triclinic Pt<sub>2</sub>IBr<sub>3</sub> in P1, No. 1 by DFT-PBEsol => volume 28.8 Å³ per atom
tetragonal Pb<sub>2</sub>W<sub>4</sub>La<sub>2</sub>SiGeC<sub>2</sub> in I4mm, No. 107 by MACE-MPA-0 (machine-learned potential) => formation energy -0.13 eV per atom
orthorhombic In<sub>2</sub>Ca<sub>3</sub>Ge in Cmmm, No. 65 by PET-MAD-S 1.6 (machine-learned potential) (remark: without LO-TO splitting) => highest zone-center phonon 205 cm⁻¹
InAl3Se4 in P63mc by HSE06+D3(BJ) => volume 24.8 Å³ per atom
monoclinic ZnSrSeO<sub>5</sub> in C2/c, No. 15 by PET-OMat-S (machine-learned potential) (remark: without LO-TO splitting) => highest zone-center phonon 662 cm⁻¹
ScGe2BiSe5 in P3m1 by r²SCAN+rVV10 => volume 25.3 Å³ per atom
rhombohedral Sn<sub>4</sub>CuPd<sub>2</sub> in R-3m, No. 166, [0001], [1-100] shear strain component = +3.6% by PET-OMAD-S (machine-learned potential) => lowest optical phonon at the zone centre (negative if imaginary) 55.10 cm⁻¹
hexagonal LaKPo<sub>2</sub> in P6<sub>3</sub>/mmc, No. 194 by DFT-HSE06 => calculated band gap 1.95 eV
Cd3Zn3S2Se4 in P3m1, +1.6% uniaxial strain along [1-100], other dimensions held by r²SCAN+D3(BJ)-ATM => energy relative to the unstrained cell 1.672 meV/atom, uniaxial stress, positive in tension 1.364 GPa
Ti3AlC in Pm-3m by HSE03 => density of states within about 0.2 eV of the Fermi level 0.473 states/eV per atom
TaZrCN in P63mc by AM05 => volume 11.6 Å³ per atom
BaCaBi2O4I2 in Amm2 by MS-B86bl => calculated smallest direct gap 3.518 eV